Computed values

## Pt$_3$Hf/a-Al$_2$O$_3$ stack
r²SCAN results
remark: a learned potential made the glass; this method failed a lab check: effective work function on HfO₂
eWF: 4.889 eV

## Ga-doped PtGe$_2$(100)/Ge(001) interface (Ga on Ge site), 1.55×10¹⁴ cm⁻²
HSE06 results
remark: the Fermi level reaches a band edge; an idealized interface; the same calculation in r2SCAN failed its lab check
n-type SBH: 0.85 eV
hole barrier height: -0.10 eV

## Fd-3m TiW(100) [bcc (100)]/Fm-3m GeTe(100) interface
r2SCAN+rVV10 results
remark: this method failed a lab check: work of separation
work of separation per unit area: 3.30 J/m²

## Ga$_{0.4375}$Al$_{0.5625}$N/AlN heterojunction (substrate: GaN(0001))
HSE06 with spin–orbit coupling results
CBM of AlN relative to Ga0.4375Al0.5625N: 0.722 eV
calculated bandgap of Ga0.4375Al0.5625N: 4.217 eV
calculated bandgap of AlN: 5.080 eV

## crystalline ZrC/a-HfO$_2$ stack, with 2 interfacial O atoms per nm²
r2SCAN with HSE06 band edges results
remark: a learned potential made the glass; doubtful
Schottky barrier height for holes: 4.492 eV

## Au(111)/quartz-structured GeO$_2$(0001)
r2SCAN+rVV10 with HSE06 band edges results
Schottky barrier height for electrons: 0.72 eV

## C2/m CoGe(100)/P-31m SrSb$_2$O$_6$(10-11) interface
r2SCAN+rVV10 results
shortest interfacial contact distance: 1.79 Å
dipole potential step across the interface: 0.07 eV

## Fm-3m Ag(111)/P-3m1 Cs$_2$PtC$_2$(10-10) interface
r2SCAN+rVV10 results
remark: this method failed a lab check: work of separation
work of separation per unit area: 0.42 J/m²

## P4/mmm FePt(001)/Fm-3m Co$_2$MnSi(110) interface
r2SCAN+rVV10 results
work of separation per unit area: 4.40 J/m²
shortest interfacial contact distance: 2.37 Å
work function difference (FePt minus Co$_2$MnSi): -0.22 eV

## F-43m CdS(110)/P6$_3$/mmc WSe$_2$(0001) interface
r2SCAN+rVV10 results
work of separation per unit area: 0.26 J/m²
shortest interfacial contact distance: 3.39 Å
dipole potential step across the interface: 0.26 eV

## Pd(001)/LaInO$_3$(100)
r2SCAN+rVV10 results
remark: this method failed a lab check: a work of adhesion's change between two substrates
interface separation energy: 1.70 J/m²
adhesion work (no more than twice the surface energy of the metal): 1.70 J/m²
contact angle: 101 deg

## Cmc2$_1$ Si$_2$N$_2$O(110)/I4/mmm WSi$_2$(001) interface
r2SCAN+rVV10 results
remark: an idealized interface; this method failed its lab check
inverse interface capacitance with both electronic and lattice screening: -0.3 m²/F
ΔEOT in the static (relaxed-ion) limit: -0.1 Å